DFT results

Mo(N(CH3)2)4 adsorbed on Mo(110) precovered with 11.4 H per nm², 1.75 nm² cell by rev-vdW-DF2 => shortest adsorbate-surface Mo-Mo bond length 2.73 angstrom, shortest adsorbate-to-substrate N–Mo bond distance 2.21 angstrom, longest molybdenum-nitrogen bond length in the adsorbate 2.12 angstrom, longest carbon-nitrogen bond length in the adsorbate 1.48 angstrom